{"compound": "Mn2Pd3Ni3", "space_group": "Pmmm", "method": "HISS", "remark": "doubtful: it relaxed to a cell whose proportions differ from the given one's by over 8%", "near-Fermi-level density of states (DOS, window half-width ≈ 0.2 eV) [states/eV per atom]": 0.224, "spin polarization ratio near the Fermi energy [%]": -3.75, "largest atomic spin magnetic moment [Bohr magnetons]": 4.471}
{"compound": "B2 cobalt monosilicide", "method": "vdW-DF-cx", "near-Fermi-level density of states (DOS, window half-width ≈ 0.2 eV) [states/eV per atom]": 0.922, "Fermi velocity averaged over the Fermi surface [10⁵ m/s]": 2.474, "spin polarization ratio near the Fermi energy [%]": -50.53, "largest atomic spin magnetic moment [Bohr magnetons]": 0.433}
{"compound": "Sr2Cu3GaSn4", "space_group": "P-4m2", "method": "r2SCAN", "remark": "doubtful", "near-Fermi-level density of states (DOS, window half-width ≈ 0.2 eV) [states/eV per atom]": 0.364}
{"compound": "tin platinum telluride Sn₂PtTe₆", "space_group": "P3̄m1", "system": "-3.6% biaxial strain in the (10-10) plane", "method": "HSEsol", "near-Fermi-level density of states (DOS, window half-width ≈ 0.2 eV) [states/eV per atom]": 0.285}
{"compound": "Fe₃Sn intermetallic", "space_group": "P6₃/mmc", "system": "+1% biaxial strain in the (10-10) plane, other dimensions held", "method": "r2SCAN", "near-Fermi-level density of states (DOS, window half-width ≈ 0.2 eV) [states/eV per atom]": 0.513, "spin polarization ratio near the Fermi energy [%]": -32.38, "largest atomic spin magnetic moment [Bohr magnetons]": 2.816, "measured": "unstrained Fe3Sn (D0_19, P63/mmc): ordered moment 2.27 μB (for Fe, 77 K)"}
{"compound": "ZrMoS₂Te₂", "space_group": "P6̄m2", "system": "on the lattice of TiMoS2Te2", "method": "optPBE-vdW", "near-Fermi-level density of states (DOS, window half-width ≈ 0.2 eV) [states/eV per atom]": 0.730}
{"compound": "niobium vanadium boride Nb₂V₂B₃", "space_group": "C2/m", "system": "on the lattice of Nb2V2C3", "method": "HSE12s+SOC", "near-Fermi-level density of states (DOS, window half-width ≈ 0.2 eV) [states/eV per atom]": 0.265}
{"compound": "FeRuPt4Ni4", "space_group": "P4mm", "system": "+0.75% biaxial strain in the (110) plane", "method": "HSE06", "near-Fermi-level density of states (DOS, window half-width ≈ 0.2 eV) [states/eV per atom]": 0.408, "spin polarization ratio near the Fermi energy [%]": -7.17, "largest atomic spin magnetic moment [Bohr magnetons]": 3.424}